First-principles data

CCSD(T) with measured sublimation enthalpies and rev-vdW-DF2's formation energy of the solid predicts that the net deposition reaction TiCl4 (g) + 4 SiH3CH3 (g) -> TiSi2 (s) + 2 SiCl2 (g) + 4 H2 (g) + 4 CH4 (g) has a reaction enthalpy at 298 K of 1.14 eV.
B2GP-PLYP-D3(BJ)//ωB97X-D3(BJ) predicts that gaseous SiMe3I (name: iodotrimethylsilane) (remark: not checked against measurements; the ion is at best metastable; a dipole-bound anion wouldn't show in this basis) has an adiabatic electron affinity (the anion is in loosely held pieces) of -0.23 eV.
r2SCAN+rVV10 gives the reaction SiH2Cl2(g) → SiHCl2* + H* (dissociative adsorption) at the two atoms of one dimer (bare Ge and bare Ge) on clean Si0.5Ge0.5(001)-2×1, strained to the lattice of Si (−2.0%) (2.36 nm² cell) (remark: one random arrangement of the alloy) a Si-Ge distance at the transition state (a bond that the reaction forms) of 2.65 Å, a H-Ge distance at the transition state (a bond that the reaction forms) of 1.69 Å, a Si-H distance at the transition state (a bond that the reaction breaks) of 1.71 Å and a lower bound on the transition state's imaginary frequency of 121 cm-1.
ωB97M-V without VV10//ωB97X-D3(BJ) gives gaseous AsEt3 (name: triethylarsine) (remark: not checked against measurements) a mean static electronic polarizability of 16.5 Å³.
HSE06-D3(BJ)//r2SCAN+rVV10 predicts that the etch step (*Ge)(*GeH)2GeH + HCl(g) → (*Ge)(*GeH)2GeCl + H2(g) (HCl replacing H) on H-terminated Ge(110) (one H per surface Ge atom) (1.36 nm² slab model) (remark: not checked against measurements) has an adsorption energy before reaction (negative if bound) of -0.18 eV and a reaction energy (from the separated reactants to the separated products) of -0.69 eV.
transition-state theory on optB88-vdW//r2SCAN+rVV10 predicts that the reaction MoO2Cl2 → MoO2Cl* + Cl* at a full inhibitor layer of butanal (bound by butanal → C4H7O* + ½ H2; 5.9 per nm²) on clean Mo(110) surface (1.54 nm² supercell, gas pressure 10 Pa) (remark: not checked against measurements; from a constrained structure, not a true saddle; the adsorbed precursor is ionized, so this holds only at about one per cell; the inhibitors move aside, over an unknown barrier; the product can fall back, so it assumes a further step that takes 1 s; with estimated vibrations) has a log10 of the net rate per site in s⁻¹, ignoring competing reactions (250 °C) of -20.1, a log10 of the net rate per site in s⁻¹, ignoring competing reactions (400 °C) of -18.8 and a log10 of the net rate per site in s⁻¹, ignoring competing reactions (550 °C) of -18.0.
hybrid DFT (HSE06) predicts that regular Ga-O bond near the a-Al2O3/a-In3GaZn2O8 interface (0.4 Å into the amorphous Al2O3 from interface 1, total charge 0, reaction: Ga-O + H2 → Ga-H + H-O) (remark: one path at one site in one model; not checked against measurements) has an energy of the initial state relative to the neutral site alone and H2 in the gas of 0.39 eV, an energy of the transition state relative to the neutral site alone and H2 in the gas of 1.78 eV and an energy of the final state relative to the neutral site alone and H2 in the gas of 1.53 eV.
rev-vdW-DF2 predicts that pseudomorphic Mo on bare cubic TaN(100) (remark: the same calculation in r2SCAN+rVV10 missed its lab check on wetting; depends on the slab's thickness, as the crystal is unstable; a soft, vacancy-free slab, unlike the real crystal; the slab's layers can slide, which moves energies by 0.2 eV) has an energy per atom to add monolayer 1 from the unstrained bulk metal (negative if it wets) of 1.20 eV, a change in surface energy from the first monolayer, against the bulk metal of 1.99 J/m² and a binding energy per atom of the first monolayer against free atoms (positive if bound) of 5.56 eV.